{"formula": "AlN", "case": "zinc-on-aluminum substitution adjacent to a gallium-on-aluminum substitution, charge 0, spin 1/2, about Cs symmetry, nucleus: N with 2 Al at 1.85 Å, 1 Ga at 1.95 Å and 1 Zn at 1.96 Å, 3.23 Å from the atom with the most spin", "xc": "PBEsol on HSE06 geometries", "isotropic ¹⁴N hfcc [MHz]": 2.70, "¹⁴N anisotropic hyperfine constant b (A∥ = a + 2b) [MHz]": 4.26, "CQ(¹⁴N) [MHz]": 1.59, "atomic spin population (Voronoi partitioning) [electrons]": 0.085}
{"formula": "GaN", "case": "fluorine at an interstitial site adjacent to a tin-on-gallium substitution, charge +1, spin 1/2, about C1 symmetry, nucleus: N with 4 Ga at 1.93 to 1.96 Å, 2.74 Å from the atom with the most spin", "xc": "DFT-HSE06", "isotropic ¹⁴N hfcc [MHz]": 13.9, "¹⁴N anisotropic hyperfine constant b (A∥ = a + 2b) [MHz]": 4.31, "CQ(¹⁴N) [MHz]": 0.22, "electric field gradient asymmetry parameter": 0.10, "atomic spin population (Voronoi partitioning) [electrons]": 0.079, "s contribution to the site's PAW-sphere spin magnetisation [electrons]": 0.006}
{"formula": "hexagonal BN", "case": "nitrogen monovacancy adjacent to a boron-on-nitrogen antisite defect, at the measured lattice, charge 0, spin 1/2, about Cs symmetry, nucleus: N with 3 B at 1.44 to 1.45 Å, 3.59 Å from the atom with the most spin, mean of 2 alike", "xc": "DFT-HSE06", "isotropic ¹⁴N hfcc [MHz]": 2.53, "¹⁴N anisotropic hyperfine constant b (A∥ = a + 2b) [MHz]": 0.78, "CQ(¹⁴N) [MHz]": -0.10, "atomic spin population (Voronoi partitioning) [electrons]": 0.017, "s contribution to the site's PAW-sphere spin magnetisation [electrons]": 0.001, "p contribution to the site's PAW-sphere spin magnetisation [electrons]": 0.009}
{"formula": "sinoite (Si2N2O)", "case": "nitrogen-on-oxygen antisite defect adjacent to a carbon-on-nitrogen substitution, charge -1, spin 1/2, about C1 symmetry, nucleus: N with 3 Si at 1.72 to 1.73 Å, 2.87 Å from the atom with the most spin", "xc": "r²SCAN on HSE06 geometries", "remark": "in a test radical the isotropic part was over 25% off the all-electron value", "isotropic ¹⁴N hfcc [MHz]": 6.17, "¹⁴N anisotropic hyperfine constant b (A∥ = a + 2b) [MHz]": 1.23}
{"formula": "β-Si3N4", "sg": "P63/m", "case": "silver-on-silicon substitution, charge 0, spin 3/2, about Cs symmetry, nucleus: N with 2 Si at 1.71 Å and 1 Ag at 2.05 Å, 3.07 Å from the atom with the most spin", "xc": "r²SCAN on HSE06 geometries", "remark": "in a test radical the isotropic part was over 25% off the all-electron value", "isotropic ¹⁴N hfcc [MHz]": 18.1, "¹⁴N anisotropic hyperfine constant b (A∥ = a + 2b) [MHz]": 5.68}